Within GAM, Bi2 Nb4 Si1(100) surface (I4/mcm) (t_film = 10.5 Å) (remark: doubtful: it includes the strain energy of another functional's geometry) is found to have a surface energy per unit area of 1.3 J m⁻². Cs2 Ge1 I4(100) surface (I4/mmm) (t_film = 5.8 Å) was studied in PBEsol, where its surface energy per unit area equals 0.1 J m⁻².